Computed values

Formula  Symmetry  Functional  Ratio of absorption cross-section to particle volume for a small sphere suspended in water at wavelengths of 400 to 700 nm [μm²/μm³]  Ratio of absorption cross-section to particle volume for a small sphere suspended in water at wavelengths of 700 to 1350 nm [μm²/μm³]
Pt$_{12}$CuZn$_{3}$  P4/mmm  r²SCAN  15  3.1
C15 DyAl$_{2}$  -  r²SCAN  12  4.1
HfTiCoNi  F$\bar{4}$3m  r²SCAN  14  6.9
Zr$_{8}$Ti  I4/mmm  r²SCAN  15  4.7